DFT results

| Compound | Case | Method | Remark | Result |
|---|---|---|---|---|
| hydroxylated (101) face of α-cristobalite (SiO<sub>2</sub>) bearing 4.9 Q³ silanols per nm² | etch step (*O)GeF3 + HCl(g) → *OH + GeClF3(g) (HCl breaking the last Ge-O back bond; once the site has reacted with 2 HF; Ge in place of the reacting Si atom; the site also has a dative bond to *OH), 1.63 nm² supercell | HSE06-D3(BJ)//r2SCAN+rVV10 | r2SCAN+rVV10 missed its lab check on barriers | activation barrier relative to the adsorbed reactants 1.08 eV; barrier height relative to the separated reactants 0.67 eV; reverse barrier from the adsorbed products 1.28 eV |
| GaN(10-10) with full NH<sub>2</sub> coverage of the surface Ga sites and full H coverage of the surface N sites (one per site) | reaction NH2* + H2S → SH* + NH3 (surface group's replacement), surface cell area 0.99 nm² | r2SCAN+rVV10 | not checked against measurements; a higher saddle may lie on the way; the saddle covers only a later part of the step | energy barrier measured from the start of the path 1.05 eV; transition state energy with respect to the isolated reactants 0.36 eV; reverse barrier from the adsorbed products 1.27 eV |
| Si(100)-(2×1) slab fully H-capped at the dimers, one H per dimer atom | etch step (*Si)2(*SiH)SiH + CF2(g) → (*Si)(*SiH)SiH-CF2-*Si (CF2 inserting into the Si-Si back bond), surface unit cell of 1.18 nm² | ωB97M-V//r2SCAN+rVV10 | r2SCAN+rVV10 missed its lab check on barriers | activation barrier relative to the adsorbed state 0.69 eV; TS energy relative to separated reactants 0.47 eV; backward reaction barrier 2.16 eV; E<sub>a</sub>,overall (largest rise from any state to a later one) 0.69 eV |
| bare TiN(100) | etch step *NH + HCl(g) → Cl (on 1 Ti) + *NH-H (HCl splitting its H-Cl bond; once the site has reacted with 1 HCl), 1.16 nm² cell | r2SCAN+rVV10 | not checked against measurements; a barrierless path may exist | activation barrier relative to the adsorbed state 0.50 eV; TS energy relative to separated reactants -0.13 eV; backward reaction barrier 0.43 eV |
| β-Si3N4(0001) with 6.0 NH2 and 6.0 NH per nm² | reaction N-H* + SiH4 → N-SiH3* + H2 (first ligand exchange), 1.50 nm² cell | ωB97M-V//r2SCAN+rVV10 with a CCSD(T) cluster correction | r2SCAN+rVV10 missed its lab check on barriers | activation barrier relative to the adsorbed state 1.68 eV; transition state energy with respect to the isolated reactants 1.42 eV; reverse barrier from the adsorbed products 2.09 eV; energetic span δE, max(E<sub>j</sub> − E<sub>i</sub>) with state j after state i, desorption included 1.68 eV |
| native copper oxide modeled as Cu<sub>2</sub>O(100) with 5.6 bridging OH nm⁻² | reaction O-H* + WCl5 → O-WCl4* + HCl, 1.43 nm² surface unit cell | optB88-vdW//r2SCAN+rVV10 | r2SCAN+rVV10 missed its lab check on barriers; a lower, reacted state exists; an electron probably moves on adsorption; includes a rearrangement of the surface | activation energy from the adsorbed state 0.40 eV |
| H-covered In0.25Ga0.75N(0001)-2×2 with N adatoms | reaction Mg(C5H5)2(g) + H* → MgC5H5* + C5H6(g) (exchange with a surface group; the molecule's C atom bonds to the surface group's H atom, and the rest of the molecule stays on the surface) at a surface N adatom, 1.11 nm² cell | rev-vdW-DF2//r2SCAN+rVV10 | not checked against measurements; one random arrangement of the alloy | activation barrier relative to the adsorbed state 1.71 eV; transition state energy with respect to the isolated reactants 0.37 eV; reverse barrier (from the adsorbed state) 1.07 eV; energetic span δE, max(E<sub>j</sub> − E<sub>i</sub>) with state j after state i, desorption included 1.94 eV |
| pristine C54-TiSi<sub>2</sub>(001) | reaction MoCp2H2 → C10H11Mo* + H* (by C-H scission, with further changes of bonds; MoCp2H2 = bis(cyclopentadienyl)dihydridomolybdenum), 1.57 nm² surface unit cell | rev-vdW-DF2//r2SCAN+rVV10 | r2SCAN+rVV10 missed its lab check on barriers; a higher saddle may lie on the way; the adsorbed molecule has a nearly broken bond; the slab has a lower form | activation energy from the adsorbed state 0.39 eV |
| H-capped germanium (100)-(2×1) surface, one H on each atom of the dimers | reaction Ge-H* + Ge2H6 → Ge-GeH2(GeH3)* + H2, 1.28 nm² surface unit cell | rev-vdW-DF2//r2SCAN+rVV10 | r2SCAN+rVV10 missed its lab check on barriers; a lower path may exist | activation energy from the adsorbed state 1.47 eV; TS energy relative to separated reactants 1.13 eV |
| clean strained-Si (001) surface (2×1, +3.0% in-plane strain) | reaction C (second layer) + Si (top layer) → C (top layer) + Si (second layer) (direct exchange between the top two layers; the two bonded atoms swap places directly, with no adatom or vacancy to help), surface cell area 2.51 nm² | RPBE//r2SCAN+rVV10 | not checked against measurements; a bare dimer is flat rather than buckled in some state; a structure isn't fully relaxed; its electronic state is in doubt; on this stretched face a flat dimer may be lower; the path was followed in a higher electronic state; the surface rearranged as it relaxed | activation energy from an intermediate 1.42 eV; reverse barrier height with respect to an intermediate 1.94 eV |
| OH-covered a-HfO<sub>2</sub> with 6.7 OH nm⁻² | reaction O-H* + O-Hf(NMe2)3* → (O)2Hf(NMe2)2* + HNMe2 (later ligand exchange; following O-H* + Hf(NMe2)4 → O-Hf(NMe2)3* + HNMe2; the grafted Hf is bonded to one O and one OH of the surface), surface cell area 1.19 nm² | ωB97M-V//r2SCAN+rVV10 | r2SCAN+rVV10 missed its lab check on barriers; one patch of a glass that a learned potential made | activation barrier 0.05 eV; reverse barrier from the adsorbed products 0.90 eV; energetic span δE, max(E<sub>j</sub> − E<sub>i</sub>) with state j after state i, desorption included 0.70 eV |
| Si<sub>0.5</sub>Ge<sub>0.5</sub>(100)-(2×1), with one Cl on each dimer atom | etch step Cl2(g) → Cl (held as an anion, near the surface but with no covalent bond to it) + Cl (on the site's own Ge and its neighbour Si), with the surface's Ge-Si (the named bond) parted (the first reaction of Cl2 near the Ge-Si dimer bond of (*Si)2(*SiCl)GeCl), reactant-state bonds at one Si centre: r(Si–Cl) = 2.04 Å, r(Si–Ge) = 2.38/2.39/2.46 Å, cell area = 1.22 nm² | r2SCAN+rVV10 | this method missed its lab check on barriers; another bond may react more easily; one random arrangement of the alloy | activation barrier relative to the adsorbed state 0.54 eV; TS energy relative to separated reactants 0.33 eV; backward reaction barrier 0.62 eV; E<sub>a</sub>,overall (largest rise from any state to a later one) 0.54 eV |